When LaBi3Te6 in C2/m is calculated with HSE06, the energy of formation is -0.61 eV/atom.
We ran PBE0 on NbZrLaO$_6$ in P312 and found that its energy of formation is -3.35 eV/atom.
When a Sc$_2$NaPS$_2$(01$\bar{1}$2) slab in P$\bar{3}$m1 is calculated with r2SCAN+rVV10, the ionization energy is 4.67 eV.
When ordered W$_{0.5}$Mo$_{0.5}$O$_3$ in Pc (temperature: 900, bands: hse06, carriers: electrons, doping: 19) is calculated with r2SCAN's bands fitted to HSE06's (with spin-orbit coupling), the band gap of the bands used, in HSE06 with spin-orbit coupling is 3.03 eV.
When ordered InSe$_{0.25}$S$_{0.75}$ in Pmn2$_1$ is calculated with HSE06, the least vertical distance from the electrons' band to the next, near its edge, in HSE06, up to 5 eV is 0.61 eV and the limited density-of-states mass of the electrons in HSE06 is 0.50 mₑ.
We ran r2SCAN, Reuss's bound at 300 K on C14 Laves phase DyMg2 in P63/mmc and found that its Reuss bulk modulus at 300 K by r2SCAN is 42.9 GPa.
We ran r2SCAN+rVV10 on a NO$_2$F(311) slab in Cmc2$_1$ and found that its surface energy is 0.14 J/m2.
When AlGe2Si2As in P3m1 is calculated with r²SCAN, the density is 3.84 g/cm³, the energy above competing phases is 36 meV/atom and the cohesive energy is 4.10 eV/atom.
We ran r²SCAN on SnAl$_2$Ga$_2$O$_8$ in C2/m and found that its volume is 10.9 Å³/atom.
When tetradymite-type Bi$_2$TeSe$_2$ is calculated with r2SCAN+rVV10, the density is 7.55 g/cm³, the energy above competing phases is 41 meV/atom and the cohesive energy is 2.95 eV/atom. In experiments on it, the density is 7.94 g/cm³ (skippenite, calculated from X-ray cell).
When Mg$_2$AcSi$_2$ in P4/mmm is calculated with r²SCAN, the volume is 23.0 Å³/atom.
We ran r2SCAN+U on Mn$_2$CaO$_3$ in P$\bar{3}$m1 and found that its volume is 11.8 Å³/atom.